We ran r²SCAN+U on Cs2KMnO4 [Pmn2_1] and found that its density is 4.16 g/cm³ and its decomposition energy ΔE_d (compound minus competing phases) is 22 meV per atom. When triclinic cerium pentaphosphate is calculated with r²SCAN, the density is 3.14 g/cm³, the decomposition energy ΔE_d (compound minus competing phases) is 7 meV per atom and the cohesive energy E_c is 5.55 eV per atom. Measurements on CeP5O14 (P21/c) find a density of 3.5 g/cm³. We ran r²SCAN on HfSnO3 [R3m] and found that its density is 7.97 g/cm³ and its cohesive energy E_c is 6.33 eV per atom. When BiTa7O19 [P-6c2] is calculated with r²SCAN+rVV10, the density is 8.84 g/cm³, the decomposition energy ΔE_d (compound minus competing phases) is -9 meV per atom and the cohesive energy E_c is 7.26 eV per atom.